First-principles data

Task: estimate the HSE06 result for PbCd₃SeS₃ (Cm).
Answer: calculated VBM–CBM gap 2.32 eV